DFT results

r2SCAN+D3 run on zirconium diiodide [Cm] finished: crystal density = 5.74 g/cm^3, energy relative to the most stable decomposition products = 47 meV atom⁻¹
r2SCAN+rVV10 run on ZnSrPF [P4/nmm] finished: crystal density = 4.71 g/cm^3, energy relative to the most stable decomposition products = -14 meV atom⁻¹, energy of cohesion = 4.16 eV per atom
r2SCAN+U run on CrAgLiF₆ [C2] finished: crystal density = 4.37 g/cm^3, N(E_F) = 0.065 per eV per atom
r2SCAN+rVV10 run on CdCl2-type nickel chloride finished: crystal density = 3.35 g/cm^3, energy relative to the most stable decomposition products = 17 meV atom⁻¹, energy of cohesion = 3.62 eV per atom; vs experiment: density 3.55 g/cm³ (hexagonal, 298 K), cohesive energy 3.37 eV per atom (heats of formation)
r2SCAN+rVV10 run on ThNa₃Cl₇ [P6₃mc] finished: crystal density = 3.31 g/cm^3, energy relative to the most stable decomposition products = 43 meV atom⁻¹, energy of cohesion = 4.03 eV per atom
r2SCAN+D4 run on (C₄H₈O₂)(Br₂)₂ [P-1] finished: crystal density = 2.18 g/cm^3, energy relative to the most stable decomposition products = 268 meV atom⁻¹
r2SCAN+U run on VTiO₃ [R3c] finished: crystal density = 4.69 g/cm^3
r2SCAN+U run on manganese ferrite [Ima2] finished: crystal density = 4.93 g/cm^3; vs experiment: MnFe2O4 (spinel, Fd-3m): density 5 g/cm³ (X-ray density)
r2SCAN+U run on MoVO₃ [R-3] finished: crystal density = 5.86 g/cm^3, energy relative to the most stable decomposition products = -2 meV atom⁻¹
GGA-PBE run on chalcopyrite zinc germanium arsenide finished: crystal density = 5.09 g/cm^3, energy relative to the most stable decomposition products = -47 meV atom⁻¹, energy of cohesion = 2.86 eV per atom, N(E_F) = 0.00 per eV per atom; vs experiment: density 5.327 g/cm³ (chalcopyrite, X-ray)
r2SCAN+rVV10 run on Ta₄TiC₅ [I4/m] finished: crystal density = 12.71 g/cm^3, energy relative to the most stable decomposition products = -19 meV atom⁻¹, energy of cohesion = 8.50 eV per atom, N(E_F) = 0.29 per eV per atom
r²SCAN run on Al₂CeSi₂ [P-3m1] finished: crystal density = 3.92 g/cm^3, energy relative to the most stable decomposition products = -1 meV atom⁻¹, energy of cohesion = 4.52 eV per atom
GGA-PBE run on V4SiSb2 [I4/mcm] finished: crystal density = 6.92 g/cm^3, energy relative to the most stable decomposition products = 16 meV atom⁻¹, energy of cohesion = 4.80 eV per atom, N(E_F) = 0.99 per eV per atom
r²SCAN run on SnInBa [Imm2] finished: crystal density = 5.89 g/cm^3, energy relative to the most stable decomposition products = 31 meV atom⁻¹, energy of cohesion = 3.24 eV per atom, N(E_F) = 0.13 per eV per atom
r²SCAN run on IrRa₂O₅ [P4/mmm] finished: crystal density = 8.32 g/cm^3, energy of cohesion = 4.95 eV per atom
r²SCAN run on PbGdLa [P6₃/mmc] finished: crystal density = 8.72 g/cm^3, energy relative to the most stable decomposition products = 36 meV atom⁻¹, energy of cohesion = 4.21 eV per atom, N(E_F) = 0.36 per eV per atom
r²SCAN run on HgPtNa₂ [Fm-3m] finished: crystal density = 9.01 g/cm^3, energy of cohesion = 2.20 eV per atom, N(E_F) = 0.19 per eV per atom
vdW-DF-cx run on SnRhTlBr₆ [C2] finished: crystal density = 5.84 g/cm^3, energy relative to the most stable decomposition products = 20 meV atom⁻¹
GGA-PBE run on InBa₂BSe₅ [Pmc2₁] finished: crystal density = 4.75 g/cm^3, energy relative to the most stable decomposition products = 10 meV atom⁻¹, energy of cohesion = 3.98 eV per atom
r²SCAN run on Pt₂CoCaSi₂ [Cmmm] finished: crystal density = 9.71 g/cm^3, energy relative to the most stable decomposition products = 17 meV atom⁻¹, energy of cohesion = 5.41 eV per atom, N(E_F) = 0.35 per eV per atom
r2SCAN+rVV10 run on YbCsBr₃ [Pnma] finished: crystal density = 5.06 g/cm^3, energy relative to the most stable decomposition products = -33 meV atom⁻¹, energy of cohesion = 3.67 eV per atom
GGA-PBE run on Fe₂MnV [Fm-3m] finished: crystal density = 7.73 g/cm^3, energy of cohesion = 4.84 eV per atom, N(E_F) = 0.94 per eV per atom
r²SCAN run on wolframite-type indium tantalate finished: crystal density = 8.24 g/cm^3, energy relative to the most stable decomposition products = -58 meV atom⁻¹, energy of cohesion = 6.25 eV per atom
r²SCAN run on Sn₂CuLa [Cmcm] finished: crystal density = 7.46 g/cm^3, energy relative to the most stable decomposition products = -1 meV atom⁻¹, energy of cohesion = 4.19 eV per atom, N(E_F) = 0.25 per eV per atom